Calculations on Sr2BiTaO6 (C2/m) with PBEsol yield a ⟨d⟩ from the Sr site to its 5 NNs of 2.543 angstrom.